First-principles data

Compound; Symmetry; Case; Theory; Remark; ΔE_sub [eV]
CaSc2O4; Cmcm; In substituting for Ca, 1 in 6; DFT-HSE06; -; 5.82
ZnCN2; C2; Ga substituting for C, 1 in 8; r2SCAN+D3(BJ)-ATM; doubtful: it includes the strain energy of another functional's geometry; 3.71
chalcopyrite CuGaSe₂; -; Na_Ga center, 1-in-10 replacement; DFT-r2SCAN; -; 0.60
AgInSe₂; R3̄m; Pt_Ag center, 1-in-7 replacement; DFT-PBEsol; -; 0.20
O₅SiTiZn; Cc; Cd_Zn center, 1-in-4 replacement; r2SCAN+D3(BJ)-ATM; -; 0.49
Si2GeSn; Pmm2; Bi substituting for Sn (next to 2 Ge and 2 Sn), 1 in 8; DFT (LDA); doubtful: it includes the strain energy of another functional's geometry; 0.79
wurtzite CdTe; P6₃mc; Zn_Cd center, 1-in-18 replacement; r2SCAN+rVV10; doubtful: it includes the strain energy of another functional's geometry; 0.04
Ti₃V₈Zr; P3m1; Hf_V center (site 1 of 4), 1-in-24 replacement; DFT-PBEsol; -; 0.78